When S substituting for Si at the Σ3 (112)[1-10] symmetric tilt grain boundary in fluorite CoSi2 (solute coverage of 0.96 nm⁻²) is calculated with RPBE (remark: not checked against measurements), the E$_{seg}$ at the most stable site vs. the same site type in bulk CoSi$_{2}$ (negative if bound) is -0.26 eV.